| Compound | Space group | System | Method | Theoretical largest eigenvalue gap in the neighborhood of the Fermi level [eV] | Theoretical HOMO-LUMO energy gap ΔE_HL [eV] |
|---|---|---|---|---|---|
| ZrHfSi₂O₈ | I4̄m2 | neutral oxygen vacancy defect (VO) (site 1 of 2), simulation box of 36 atoms | HSE06@PBE | 4.034 | 4.034 |